Computed values

double perovskite strontium aluminum niobate, +1% equibiaxial strain in (110), other strain components zero
functional: r2SCAN
remark: without LO-TO splitting
top zone-centre optical mode: 826 1/cm

HgTa₃ [Pm3̄n]
functional: HISS
remark: without LO-TO splitting
top zone-centre optical mode: 240 1/cm

Fe5Ga [Cmmm], +0.8% biaxial strain in the (001) plane
functional: PBEsol
remark: without LO-TO splitting
top zone-centre optical mode: 317 1/cm

Sr₂TeI₂ [P3̄m1], (0001)-plane biaxial strain: +1%
functional: r2SCAN+D3(BJ)
remark: without LO-TO splitting
top zone-centre optical mode: 150 1/cm

Sn₂Sc₆O [Fm3̄m]
functional: r2SCAN
remark: without LO-TO splitting
top zone-centre optical mode: 387 1/cm

CdSe [P42/mnm], +2.4% shear strain between [110] and [001]
functional: MACE-MPA-0 (machine-learned potential)
remark: without LO-TO splitting
top zone-centre optical mode: 178 1/cm

RhCsTe₂ [R3̄m]
functional: HSE06
remark: without LO-TO splitting
top zone-centre optical mode: 205 1/cm

Pb3SnSe4 [R-3m], -1% biaxial strain in the (0001) plane
functional: r2SCAN
remark: without LO-TO splitting
top zone-centre optical mode: 159 1/cm